r2SCAN-D4/SMD//B3LYP-D4 with no outer waters predicts that the formation of [Mo(C₂H₃O₂)(OH)₃(H₂O)₂] and H₂O from [Mo(OH)₄(H₂O)₂] and C₂H₄O₂ in aqueous solution (ligand, in any protonation state: acetate) (remark: not checked against measurements, and ωB97M-V/SMD's mean absolute error on binding constants is 9.3 log units) has a log10 equilibrium constant (25 °C) of 5.9.
PBEsol on HSE06 geometries gives a defect pair of the H interstitial and Ca on the Al site in α-aluminum(III) oxide in R-3c, #167 (charge +1, spin 1/2, about C1 symmetry, nucleus: Ca with 7 O at 2.08 to 2.89 Å and 1 H at 2.15 Å, part of the defect, 3.99 Å from the atom with the most spin) (remark: the isotropic part lacks core polarization) an isotropic hyperfine coupling constant a_iso of ⁴³Ca of -9.44 MHz and an anisotropic ⁴³Ca hyperfine constant b (A∥ = a + 2b) of -3.87 MHz.
r2SCAN+rVV10 gives Al₀.₇₅Sc₀.₂₅N (wurtzite), O content 6.25% of anion sites, compensating cation vacancies 2.08% of cation sites ((0001) epitaxial film, +3% biaxial strain, alloy modeled by one Al₃₅Sc₁₂N₄₅O₃ SQS) a Bader charge of Al (average) of 2.50 e and a Bader charge of N (average) of -2.35 e.
TASK gives an O vacancy near the monoclinic-ZrO₂(001)/amorphous-SiO₂ interface (6.2 Å from interface 2 in a-SiO₂, coordinated by 2 Si) (remark: one site in one model; shallow levels aren't counted; includes a wider rearrangement of the stack) a preferred charge state with E_F at the top of the valence band of monoclinic ZrO₂ of 2 e and an equilibrium charge state q for E_F at the monoclinic ZrO₂ CBM of 0.00 e.
ωB97X-D3(BJ) predicts that the transition state for the gas-phase protolysis reaction SiHCl(CH₃)₂ + HCl → SiHCl₂CH₃ + CH₄ (on the S = 0 spin surface) has a Si-C distance (breaking bond) of 2.11 Å, a bond order (Mayer) of the Si–C bond undergoing cleavage of 0.62, a H-Cl distance (breaking bond) of 1.76 Å, a bond order (Mayer) of the H–Cl bond undergoing cleavage of 0.32, a distance between the Si and Cl atoms of the bond being made of 2.56 Å and a BO_Mayer(Si–Cl) of the forming bond of 0.50.
r²SCAN predicts that an O atom (neighbours Ga at 1.83 Å (which has 4 O), Ga at 1.99 Å (5 O), Zn at 2.09 Å (4 O); 3.23 Å from the defect) at an O vacancy (charge 0; the missing O was bonded to 2 Ga and 1 Zn; nearest metals Zn at 1.3 Å, Ga at 1.5 Å, Ga at 2.9 Å, Ga at 3.2 Å and Ga at 3.3 Å) in In-Ga-Zn oxide (amorphous, 1:4:1 metal atomic ratio) (remark: not checked against measurements; a learned potential made the glass; with the core hole its sign may differ) has a ΔE_B(O 1s, initial state) with respect to the pristine-film O average of -0.22 eV and an initial-state contribution to the O 1s binding energy shift, referenced to the same atom with no defect present of -0.59 eV.
HSE06 on r2SCAN geometries predicts that an O atom (bonded to 3 Ga; 1.93 Å from the defect) at an O vacancy (charge +2; the missing O was bonded to 3 Ga; nearest metals Ga at 1.8 Å, Ga at 2.1 Å, Ga at 2.4 Å, Ga at 2.8 Å and Ga at 3.3 Å) in Ga₂O₃ in the amorphous phase (remark: such values missed their lab check; a learned potential made the glass; the structure isn't a minimum in HSE06; includes a lasting rearrangement of the glass) has a ¹⁷O quadrupole coupling constant (C_Q) of 6.17 MHz.
GGA-PBEsol gives the band of the rock of CH3 bonded to Si (mixed with the antisymmetric Si-C stretch of CH3 bonded to Si; the lower in wavenumber of 2 such; 2 modes per cell) at the reacting site after the step O-H* + SiMe3(NMe2) → O-SiMe3* + HNMe2 on hydroxylated monoclinic HfO2(-111), with 2.3 terminal OH and 2.3 bridging OH per nm² (1.3 nm² cell) (remark: such values missed their lab check in r2SCAN+rVV10; the product may have lower forms) an intensity-weighted average harmonic wavenumber of 724 1/cm.
HSE06-D3//r2SCAN+rVV10 predicts that ZrCl₄ adsorbed on F-terminated Si(111), with one F on each top Si atom (coverage 0.87 per nm², reacted: split into ZrFCl3 (with F from the surface, on F) and Cl (on Si), 1 Zr-Cl bond opened) (remark: not checked against measurements; an idealized termination; other products may be lower) has an adsorption energy with surface reaction, referenced to the gas-phase molecule (exothermic negative) of -0.58 eV.
RPBE + harmonic transition-state theory on rescaled rev-vdW-DF2 geometries and vibrations gives hydrogen diffusion toward the stepped Ir(211) surface from below (adsorbed hydrogen at 15.1 atoms/nm² (11 per cell), the least strongly bound atom going from its preferred site ≤2.15 Å deep to its preferred surface site, co-adsorbates left on the surface, classical hopping without tunneling) (remark: not checked against measurements; a lower route may have been missed; almost no barrier, so only a formal rate) a base-10 logarithm of the rate constant in s⁻¹ at 200 °C of 12.6, a base-10 logarithm of the rate constant in s⁻¹ at 300 °C of 12.7 and a base-10 logarithm of the rate constant in s⁻¹ at 400 °C of 12.8.
rev-vdW-DF2 with HSE06 band edges gives Rh on the Mg site in normal spinel magnesium aluminium oxide (μ_i = μ_i(pure element) for every species) (remark: not checked against measurements) a formation energy with the Fermi level at midgap of 7.47 eV and a ground-state defect charge for E_F − E_V = E_g/2 of 0.00 e.
DD-PBE0 on HSE06 geometries gives a defect pair of C on the O site and Al on the Hf site in hafnium zirconate in Pc, #7 (polar orthorhombic phase, Hf and Zr in alternate (001) planes, charge 0, spin 1/2, on the O site with 2 Hf and 1 Zr at a mean 2.11 Å, about C1 symmetry, nucleus: Al with 3 O at 1.77 to 1.85 Å and 1 C at 1.93 Å, part of the defect, 1.93 Å from the atom with the most spin) (remark: the isotropic part lacks core polarization) an a_iso(²⁷Al) of -47.2 MHz and a ²⁷Al anisotropic hyperfine constant b (A∥ = a + 2b) of 1.83 MHz.
r2SCAN ΔSCF on HSE06 geometries gives a Si atom (bonded to 1 O at 1.66 Å and 3 Si at 2.34 to 2.40 Å; 5.3 Å from the defect's centre; 0.7 Å into the Si from the interface) at interstitial H (charge +1; 0.1 Å into the amorphous SiO2 from the interface) in a stack of SiO₂ layer on the (110) surface of silicon (remark: atoms' shifts narrowly missed their lab check; one small model of the interface; the frozen core made Si's shifts 12% too large in test molecules) a Si 2p core-level shift relative to the mean binding energy inside defect-free Si of 1.26 eV.
PBEsol ΔSCF on r2SCAN geometries predicts that a defect pair of Ge on the Si site and F on the C site in 4H-carborundum (4H polytype, charge -1, on the C site with 4 Si at 1.88 to 1.90 Å and the Si site with 4 C at 1.88 to 1.89 Å, atom: F with 1 Si at 1.64 Å, part of the defect) (remark: such values missed their lab check, which had only other elements) has a F 1s XPS chemical shift vs. F on the C site (q = +1) of -1.75 eV.
HSE06 on r2SCAN geometries gives interstitial Mg in amorphous CaMgSi₂O₆ (average of the lowest-energy sites of the cells) (remark: not checked against measurements; a learned potential made the glass) a charge-state transition level (2+/0) referenced to the VBM of 4.38 eV.
r2SCAN+rVV10 predicts that the reaction NH3(g) + C2H5* → NH2* + C2H6(g) (exchange with a surface group; the molecule's H atom bonds to the surface group's C atom, and the rest of the molecule stays on the surface) at a surface In atom on otherwise clean InN(11-20) surface (co-adsorbed H on an adjacent N, slab supercell with 1.40 nm² surface area per side) (remark: not checked against measurements) has an energy of adsorption before reaction, with negative values for bound states of -1.67 eV, a reaction energy from separated reactants to separated products of 0.11 eV, a best-site reaction energy including product desorption, from separated reactants to separated products (best of the sites found) of -0.44 eV, a reaction energy excluding product desorption (separated reactants to adsorbed products) of -0.35 eV and an energy required to desorb the gaseous product of 0.46 eV.